Computed values

With HSE, we obtain for tetragonal GdRh2In (I4/mmm) a density of states within about 0.4 eV of the Fermi level of 0.310 states/eV per atom, a spin polarisation near the Fermi level of -2.16 % and a largest spin moment on one atom of 7.099 μB. Calculations on NbMo3S2Se6 (P3m1) with r2SCAN+D3(BJ)+SOC yield a density of states within about 0.4 eV of the Fermi level of 0.207 states/eV per atom. With LDA, we obtain for trigonal BaSr3Al8 (P3m1) (on the lattice of BaCa3Al8) a density of states within about 0.4 eV of the Fermi level of 0.495 states/eV per atom. Calculations on rhombohedral MgGd3O (R-3m) with HSE yield a density of states within about 0.4 eV of the Fermi level of 0.636 states/eV per atom and a largest spin moment on one atom of 7.126 μB.